According to HSE06 hybrid DFT, a (010) slab of Sn₂Ta (Fddd, No. 70) (4.9 Å thick film) (remark: doubtful: it includes the strain energy of another functional's geometry) has a surface energy of 1.22 J/m².
At the rMS-RPBEl level, a (001) slab of O₄VW (P4̄2₁m, No. 113) (11.1 Å thick film) shows a density of states within about 0.2 eV of the Fermi level of 0.149 states/eV per atom, a spin polarisation near the Fermi level of 28.90 % and a largest spin moment on one atom of 1.907 μB.